monoclinic zirconium(IV) oxide [P2_1/c, no. 14], F incorporated on the O sublattice paired with F incorporated on the O sublattice, charge +1, spin 1/2, on the O site with 3 Zr at a mean 2.09 Å and the O site with 3 Zr at a mean 2.09 Å, about C1 symmetry, nucleus: O with 4 Zr at 2.13 to 2.30 Å, 2.13 Å from the atom with the most spin / DD-PBE0 on HSE06 geometries / isotropic ¹⁷O hyperfine coupling a: 0.94 MHz / axial ¹⁷O hyperfine coupling b (A∥ = a + 2b): -7.31 MHz / quadrupole coupling eQVzz/h of ¹⁷O: 0.55 MHz / net spin on the atom (in its Voronoi cell): 0.078 electrons
alpha-Al2O3 [R-3c], Hg on Al's site, charge +2, spin 1/2, about C1 symmetry, nucleus: O with 3 Al at 1.92 to 2.10 Å and 1 Hg at 2.05 Å, 2.69 Å from the atom with the most spin / PBEsol on HSE06 geometries / isotropic ¹⁷O hyperfine coupling a: -7.78 MHz / axial ¹⁷O hyperfine coupling b (A∥ = a + 2b): -7.84 MHz / quadrupole coupling eQVzz/h of ¹⁷O: -7.95 MHz / net spin on the atom (in its Voronoi cell): 0.043 electrons